LDA predicts that a neutral Pb vacancy (site 2 of 3) in MgPb3Se2Te2 (space group R3m) (32-atom cell, from the pure elements) (remark: doubtful: it includes the strain energy of another functional's geometry) has a defect formation enthalpy ΔHf of 2.4 eV. HSE06 predicts that neutral Al_In (site 2 of 3) in In₃Al₅N₆P₂ (space group P3m1) (64-atom host supercell, chemical potentials taken from the elemental phases) (remark: doubtful: it includes the strain energy of another functional's geometry) has a defect formation enthalpy ΔHf of -2.8 eV. PET-OMat-S+D3(BJ) (machine-learned potential) predicts that neutral V_Cd (next to 3 Se and 1 Te) in MgCd₄Se₂Te₃ (space group Cm) (30-atom host supercell, chemical potentials taken from the elemental phases) has a defect formation enthalpy ΔHf of 2.9 eV. r2SCAN predicts that a neutral Al vacancy (4-fold site) in Ba2Au2Al6Si3 (space group I4mm) (26-atom cell, from the pure elements) has a defect formation enthalpy ΔHf of 0.3 eV. TM gives neutral V_O (site 2 of 3) in BaSn₂O₃ (space group Pca2₁) (24-atom host supercell, chemical potentials taken from the elemental phases) (remark: doubtful: it includes the strain energy of another functional's geometry) a defect formation enthalpy ΔHf of 4.0 eV. MACE-MPA-0 (machine-learned potential) gives neutral Oᵢ in Pd₅CuAl₆ (space group P2/m) (24-atom host supercell, chemical potentials taken from the elemental phases) a defect formation enthalpy ΔHf of -1.5 eV. r2SCAN+D3(BJ)-ATM gives neutral V_N (site 1 of 2) in Y₃Sc₂AlN₆ (space group C2/m) (36-atom host supercell, chemical potentials taken from the elemental phases) a defect formation enthalpy ΔHf of 3.8 eV. BEEF-vdW gives neutral Al_As (site 2 of 4) in Al₇P₃As₄ (space group R3m) (56-atom host supercell, chemical potentials taken from the elemental phases) (remark: doubtful: it includes the strain energy of another functional's geometry) a defect formation enthalpy ΔHf of 3.4 eV. PBEsol predicts that neutral V_Ta (site 1 of 2) in TaWC (space group P3̄m1) (48-atom host supercell, chemical potentials taken from the elemental phases) has a defect formation enthalpy ΔHf of 4.7 eV. r2SCAN predicts that neutral V_S (site 6 of 6) in Cd₄Hg₃S₆Se (space group R3m) (42-atom host supercell, chemical potentials taken from the elemental phases) has a defect formation enthalpy ΔHf of 2.1 eV. PBEsol gives a neutral Ge vacancy (site 3 of 7) in Sn3Ge7 (space group Imm2) (30-atom cell, Sn-rich) a defect formation enthalpy ΔHf of 2.2 eV. PBEsol predicts that neutral In_Mg in Mg₃Rh₃In (space group R3̄m) (28-atom host supercell, chemical potentials taken from the elemental phases) has a defect formation enthalpy ΔHf of -0.3 eV. PBEsol gives neutral V_O in a sheet of LaOAt (24-atom host supercell, chemical potentials taken from the elemental phases) a defect formation enthalpy ΔHf of 6.6 eV. r2SCAN predicts that neutral V_Np in NpH₃ (space group P3̄m1) (H-rich limit, 48-atom supercell) (remark: doubtful: it includes the strain energy of another functional's geometry) has a defect formation enthalpy ΔHf of 2.2 eV. PET-OMAD-S (machine-learned potential) gives neutral V_Ti in TiTaNb₂C₃ (space group R3m) (28-atom host supercell, chemical potentials taken from the elemental phases) a defect formation enthalpy ΔHf of 7.3 eV. LDA gives neutral V_Y in Y₂Ge₃ (space group Immm) (Y-rich limit, 25-atom supercell) (remark: doubtful: it includes the strain energy of another functional's geometry) a defect formation enthalpy ΔHf of 4.3 eV.